Computed values

Within HSE06+D3(BJ), Cl_O in Br2CoO2Sr2 (I4/mmm) (1 out of 10) is found to have a DOS within ~0.4 eV of EF of 0.055 states/eV per atom, a spin polarisation in the vicinity of the Fermi level of -100 %, a total magnetic moment per cell of 14 Bohr magnetons and a highest spin moment of any atom of 2.608 Bohr magnetons.
Within PBEsol, neutral Vac_Rh in NiRh4 (I4/m) (supercell of 30 atoms) is found to have a DOS within ~0.4 eV of EF of 1.533 states/eV per atom.
Within HSE06, Fe_Cu in CuNi4Ti (F-43m) (1 out of 4) is found to have a DOS within ~0.4 eV of EF of 0.436 states/eV per atom, a spin polarisation in the vicinity of the Fermi level of -10.32 %, a total magnetic moment per cell of 9.127 Bohr magnetons and a highest spin moment of any atom of 3.565 Bohr magnetons.
Y6SiS5 (C2/m) was studied in r²SCAN+D3(BJ)-ATM, where its DOS within ~0.4 eV of EF equals 0.359 states/eV per atom.
Within BEEF-vdW, Pb3Cu2In2 (P2/m) is found to have a DOS within ~0.4 eV of EF of 0.399 states/eV per atom.
Within PBEsol, neutral Vac_Ru in Al2RhRu (Fm-3m) (supercell of 32 atoms) (remark: doubtful) is found to have a DOS within ~0.4 eV of EF of 0.389 states/eV per atom.
Within HSE06, Zr_Ti (site 3 of 4) in C2SiTi2W (P3m1) (1 out of 16) (remark: doubtful: the cells may differ in a second way, such as a distortion that only some of them made, so their differences needn't come from the stated change) is found to have a DOS within ~0.4 eV of EF of 0.287 states/eV per atom.
Within rVV10, S5Te3V2W2 (P3m1) is found to have a DOS within ~0.4 eV of EF of 0.387 states/eV per atom, a spin polarisation in the vicinity of the Fermi level of -21.94 % and a highest spin moment of any atom of 0.809 Bohr magnetons.
S4TeY4 (P-1) was studied in BEEF-vdW, where its DOS within ~0.4 eV of EF equals 0.394 states/eV per atom.
CaSbSn2 (P4/mmm) was studied in r²SCAN, where its DOS within ~0.4 eV of EF equals 0.468 states/eV per atom.
Within HISS, CuAl2-type AgIn2 (remark: doubtful: the k-mesh, or the interpolation on it, may be too coarse) is found to have a DOS within ~0.4 eV of EF of 0.304 states/eV per atom.
Within optPBE-vdW, Ga_Si (site 4 of 4) in C5Si4W (R3m) (1 out of 16) (remark: doubtful: the cells may differ in a second way, such as a distortion that only some of them made, so their differences needn't come from the stated change) is found to have a DOS within ~0.4 eV of EF of 0.215 states/eV per atom.